According to HSE06 hybrid DFT, the O3 Sr1 V1(010) surface (P2₁/m, #11) (film thickness 4.0 Å) has an EA of 1.26 eV.
At the TASK level, a (110) film of SrCaSn (about 11 Å thick, with Mg for the outermost Ca) shows an EA of 2.27 eV.
At the AM05 level, the Al1 In1 N2(010) surface (Pna2₁, #33) (film thickness 10.0 Å) shows an EA of 3.92 eV.
At the TM level, the Br2 Cl4 Cs2 Hf1(100) surface (C2/m, #12) (film thickness 19.1 Å) shows an EA of 2.31 eV.
According to HSE06 hybrid DFT, the γ-MnO₂(001) surface (C2/m, #12) (film thickness 10.5 Å) (remark: not the ground state) has an EA of 6.84 eV. When MnO2 (β, P42/mnm) is measured, the electron affinity is 5.29 eV (pyrolytic, n-type, high vacuum after heat treatment).
At the r2SCAN meta-GGA level, the As1 Pt1 Sb1(001) surface (P2₁3, #198) (film thickness 12.4 Å) shows an EA of 4.80 eV.
According to r2SCAN meta-GGA, the (11-20) surface of Sn2Ge3Se2Te3 (R3m) (4.2 Å film) has an EA of 3.89 eV.
According to DFT-LDA, the H1 Na1(001) surface (Fm3̄m, #225) (film thickness 14.3 Å) has an EA of 1.12 eV.